DFT results

CoPt2Pd2 (space group I4/mmm) by LDA -> magnetic moment per atom 0.56 Bohr magnetons per atom
rhombohedral Cd<sub>2</sub>HfTiO<sub>6</sub> (space group R3) by N12 (remark: doubtful) -> hole effective mass (harmonic mean over directions) 1.417 m₀
triclinic CH<sub>7</sub>Ga<sub>3</sub>O (space group P-1) by HSE06+BSE -> binding energy E<sub>bind</sub> of the lowest momentum-direct exciton 1.188 eV, lowest bright exciton energy 2.668 eV
Cs2ZrClBr5 (space group I4mm) by PET-MAD-S 1.6 (machine-learned potential) -> formation energy from the elements -2.10 eV per atom